Within DFT-PBEsol, a Zn_Au center in 2H-gold (substitution level 1/36) is found to have a density of states within about 0.4 eV of the Fermi level of 0.316 states/eV per atom.

Within HSE12s, La4CuO7 (space group C2/m) is found to have a density of states within about 0.4 eV of the Fermi level of 0.044 states/eV per atom.

Within hybrid DFT (HSE06), cerium disilicide (space group I41/amd) is found to have a density of states within about 0.4 eV of the Fermi level of 0.982 states/eV per atom.

Within DFT (r2SCAN), a Fe_Ti center in β-Ti3Au (substitution level 1/24) (remark: doubtful: the cells may be in different spin or electronic states, so their differences needn't come from the stated change) is found to have a density of states within about 0.4 eV of the Fermi level of 0.845 states/eV per atom.

Within DFT (LDA), a Ga_Ir center in IrAl3 (space group P63/mmc) (with 12.5% gallium) (remark: doubtful) is found to have a density of states within about 0.4 eV of the Fermi level of 0.308 states/eV per atom.

Within DFT-PBEsol, Ti3MoCo2 (space group Cmmm) is found to have a density of states within about 0.4 eV of the Fermi level of 0.817 states/eV per atom, a spin polarisation near the Fermi level of 0.75 % and a largest spin moment on one atom of 0.271 μB.

Within DFT (r2SCAN), WPd4 (space group I4/m) is found to have a density of states within about 0.4 eV of the Fermi level of 0.654 states/eV per atom.

A neutral Si vacancy (site 3 of 3) in Ca2Ni3AlSi4 (space group P-4m2) (30-atom cell) was studied in hybrid DFT (HSE06), where its density of states within about 0.4 eV of the Fermi level equals 0.353 states/eV per atom.

Within DFT-PBEsol, a Pt_Ag center in AgTaS3 (space group Cmcm) (substitution level 1/6) is found to have a density of states within about 0.4 eV of the Fermi level of 0.208 states/eV per atom.

A neutral Sc_P center (site 2 of 2) in Sc5ZrP6 (space group C2/m) (periodic cell with 36 atoms) was studied in r²SCAN+SOC, where its density of states within about 0.4 eV of the Fermi level equals 0.345 states/eV per atom.

Within hybrid DFT (HSE06), a neutral V_As center in Rh2AsBi (space group P21/c) (periodic cell with 32 atoms) is found to have a density of states within about 0.4 eV of the Fermi level of 0.403 states/eV per atom.

Se substituting for Te (5-fold site) in Ge2SbTe4 (space group P-1) (1 in 20) was studied in AM05, where its density of states within about 0.4 eV of the Fermi level equals 0.350 states/eV per atom.

Ca2Ni3AgSb4 (space group P-4m2) was studied in DFT (r2SCAN), where its density of states within about 0.4 eV of the Fermi level equals 0.471 states/eV per atom.

Within DFT-PBEsol, a neutral O_i center in FePd2Au (space group P4/mmm) (periodic cell with 32 atoms) is found to have a density of states within about 0.4 eV of the Fermi level of 0.684 states/eV per atom, a spin polarisation near the Fermi level of -49.65 %, a net spin moment of the cell of 29.38 μB and a largest spin moment on one atom of 3.073 μB.

An Al_V center in hexagonal vanadium diboride (substitution level 1/8) was studied in hybrid DFT (HSE06), where its density of states within about 0.4 eV of the Fermi level equals 0.263 states/eV per atom.

A neutral V_Se center in RbMnSe2 (space group I-4m2) (periodic cell with 36 atoms) was studied in DFT (r2SCAN), where its density of states within about 0.4 eV of the Fermi level equals 0.411 states/eV per atom, its spin polarisation near the Fermi level equals 97.43 %, its net spin moment of the cell equals 38 μB and its largest spin moment on one atom equals 4.227 μB.

Within SOGGA, an As_S center (6-fold site) in CsUCuS3 (space group Cmcm) (substitution level 1/18) is found to have a density of states within about 0.4 eV of the Fermi level of 0.917 states/eV per atom, a spin polarisation near the Fermi level of 95.39 %, a net spin moment of the cell of 11 μB and a largest spin moment on one atom of 1.915 μB.

A Ga_Al center (next to 8 Al, 4 Co, 1 Cu and 1 Ru) in RuCo3CuAl3 (space group P4mm) (substitution level 1/12) was studied in hybrid DFT (HSE06), where its density of states within about 0.4 eV of the Fermi level equals 0.307 states/eV per atom, its spin polarisation near the Fermi level equals -17.26 %, its net spin moment of the cell equals 18.33 μB and its largest spin moment on one atom equals 2.170 μB.

Within DFT-PBEsol, Sn substituting for Al in WFe4Al (space group F-43m) (1 in 4) is found to have a density of states within about 0.4 eV of the Fermi level of 1.004 states/eV per atom, a spin polarisation near the Fermi level of -14.11 % and a largest spin moment on one atom of 1.578 μB.

A Bi_Sn center in Hf4NiSn (space group P4/mcc) (substitution level 1/4) was studied in hybrid DFT (HSE06), where its density of states within about 0.4 eV of the Fermi level equals 0.699 states/eV per atom.

A Pb_Si center in trinickel silicide (space group Pm-3m) (substitution level 1/8) was studied in rev-vdW-DF2, where its density of states within about 0.4 eV of the Fermi level equals 0.671 states/eV per atom.

PdPtSn (space group P-62m) was studied in DFT (r2SCAN) (remark: doubtful), where its density of states within about 0.4 eV of the Fermi level equals 0.266 states/eV per atom.

A Mo_Co center in Heusler TiCo2Al (substitution level 1/16) was studied in DFT (r2SCAN) (remark: doubtful), where its density of states within about 0.4 eV of the Fermi level equals 0.381 states/eV per atom, its spin polarisation near the Fermi level equals 51.00 %, its net spin moment of the cell equals 5.005 μB and its largest spin moment on one atom equals 0.960 μB.

Within MS-B86bl, an In_Sb center in Zr6PtSb2 (space group P31m) (substitution level 1/12) is found to have a density of states within about 0.4 eV of the Fermi level of 0.772 states/eV per atom.